Calculated properties

With SevenNet-l3i5 (machine-learned potential), we obtain for the (010) surface of K3LaF6 (C2/m) (6.7 Å film) a surface energy σ of 0.25 J/m^2.
With DFT-r2SCAN, we obtain for a (010)-oriented monoclinic ordered Sc0.2In0.8N surface (Cm, #8) (5.3 Å thin film) a surface energy σ of 1.61 J/m^2.
Calculations on a (11-20)-oriented rhombohedral SrZn2In surface (R3m, #160) (8.8 Å thin film) with vdW-DF3-opt1 (remark: doubtful: it includes the strain energy of another functional's geometry) yield a surface energy σ of 0.81 J/m^2.
With GAM, we obtain for a (110)-oriented tetragonal Ta3WMo2 surface (P4/mmm, #123) (6.8 Å thin film) (remark: doubtful: it includes the strain energy of another functional's geometry) a surface energy σ of 3.46 J/m^2.
With SevenNet-0 (machine-learned potential), we obtain for the (101) surface of Ir5InGa4 (P4/mmm) (11.8 Å film) a surface energy σ of 1.66 J/m^2.
With HISS, we obtain for the (110) surface of MgLa2Zn (P4/mmm) (5.3 Å film) (remark: doubtful: it includes the strain energy of another functional's geometry) a surface energy σ of 0.86 J/m^2.
Calculations on a (010)-oriented monoclinic LiAg3Ru2O6 surface (C2/m, #12) (13.3 Å thin film) with BEEF-vdW (remark: doubtful: it includes the strain energy of another functional's geometry) yield a surface energy σ of 1.08 J/m^2.
With rev-vdW-DF2, we obtain for a (110)-oriented tetragonal VIr2Zn surface (P4/mmm, #123) (7.9 Å thin film) (remark: doubtful: it includes the strain energy of another functional's geometry) a surface energy σ of 2.70 J/m^2.
With SevenNet-0+D3(BJ) (machine-learned potential), we obtain for a (100)-oriented monoclinic Li2MnTeO6 surface (C2, #5) (9.5 Å thin film) a surface energy σ of 1.26 J/m^2.
Calculations on the (111) surface of Cs2WBr6 (Fm-3m) (12.2 Å film) with PET-OMat-S (machine-learned potential) yield a surface energy σ of 0.04 J/m^2.
Calculations on a (100)-oriented orthorhombic Ba4AsBr5 surface (Immm, #71) (9.7 Å thin film) with r2SCAN+rVV10 yield a surface energy σ of 0.51 J/m^2.
Calculations on a (10-10)-oriented hexagonal CaMg3 surface (P63/mmc, #194) (11.7 Å thin film) with DFT (LDA) (remark: doubtful: it includes the strain energy of another functional's geometry) yield a surface energy σ of 0.67 J/m^2.
Calculations on a (101)-oriented scheelite-type CaMoO4 surface (I41/a, #88) (4.7 Å thin film) with DFT-r2SCAN yield a surface energy σ of 0.54 J/m^2.
With HSEsol+SOC, we obtain for the (100) surface of Cd2Zn3S3Se2 (Imm2) (6.0 Å film) (remark: doubtful: it includes the strain energy of another functional's geometry) a surface energy σ of 0.48 J/m^2.
With AM05, we obtain for a (100)-oriented monoclinic Sr2Pt2In surface (C2/c, #15) (9.9 Å thin film) (remark: doubtful: it includes the strain energy of another functional's geometry) a surface energy σ of 1.03 J/m^2.
Calculations on the (001) surface of ZnO2 (Pa-3) (9.8 Å film) with DFT-HSE06 yield a surface energy σ of 0.64 J/m^2.
Calculations on a (11-20)-oriented rhombohedral InNiO3 surface (R3c, #161) (5.2 Å thin film) with r2SCAN+rVV10 (remark: doubtful: it includes the strain energy of another functional's geometry) yield a surface energy σ of 1.37 J/m^2.
With DFT-PBEsol, we obtain for a (11-20)-oriented rhombohedral SrMgNiGa surface (R3m, #160) (8.5 Å thin film) a surface energy σ of 0.93 J/m^2.
With vdW-DF3-opt1, we obtain for a (110)-oriented tetragonal RhAu8 surface (I4/mmm, #139) (12.1 Å thin film) (remark: doubtful: it includes the strain energy of another functional's geometry) a surface energy σ of 1.33 J/m^2.
With vdW-DF3-opt2, we obtain for the (001) surface of Ni3In4 (C2/m) (14.7 Å film) (remark: doubtful: it includes the strain energy of another functional's geometry) a surface energy σ of 1.08 J/m^2.
With DFT-r2SCAN, we obtain for the (100) surface of Fr2SnI4 (I4/mmm) (6.1 Å film) a surface energy σ of 0.07 J/m^2.
Calculations on a (110)-oriented tetragonal Co2ZnGe surface (P4/mmm, #123) (10.0 Å thin film) with DFT-PBEsol yield a surface energy σ of 1.53 J/m^2.
Calculations on a (010)-oriented orthorhombic CsRbPdS2 surface (Imm2, #44) (11.0 Å thin film) with DFT-HSE06 yield a surface energy σ of 0.48 J/m^2.
With r2SCAN+SOC, we obtain for the (100) surface of SrLaAgSe3 (P21/m) (22.9 Å film) (remark: doubtful: it includes the strain energy of another functional's geometry) a surface energy σ of 0.73 J/m^2.
Calculations on a (110)-oriented tetragonal LaScZn2 surface (P4/mmm, #123) (4.9 Å thin film) with DFT-HSE06 (remark: doubtful: it includes the strain energy of another functional's geometry) yield a surface energy σ of 1.06 J/m^2.
With EAM (force field), we obtain for the (110) surface of WPt2Cu (P4/mmm) (7.8 Å film) a surface energy σ of 2.27 J/m^2.
With r2SCAN+SOC, we obtain for a (100)-oriented monoclinic Sr2InSn surface (P21/m, #11) (18.7 Å thin film) (remark: doubtful: it includes the strain energy of another functional's geometry) a surface energy σ of 0.71 J/m^2.
Calculations on the (001) surface of Co4CuSe8 (F-43m) (4.9 Å film) with MACE-MPA-0 (machine-learned potential) yield a surface energy σ of 0.37 J/m^2.
Calculations on a (101)-oriented tetragonal Sc5Ru4Pt surface (P4/mmm, #123) (9.4 Å thin film) with DFT-r2SCAN yield a surface energy σ of 2.31 J/m^2.
With DFT-PBEsol, we obtain for the (100) surface of Y8Ag2Ga (C2/m) (8.4 Å film) a surface energy σ of 1.24 J/m^2.
Calculations on a (11-20)-oriented trigonal Ni2In3 surface (P-3m1, #164) (8.7 Å thin film) with r2SCAN+rVV10 (remark: doubtful: it includes the strain energy of another functional's geometry) yield a surface energy σ of 1.31 J/m^2.
With HISS, we obtain for the (110) surface of TiMo8 (I4/mmm) (13.3 Å film) (remark: doubtful: it includes the strain energy of another functional's geometry) a surface energy σ of 3.45 J/m^2.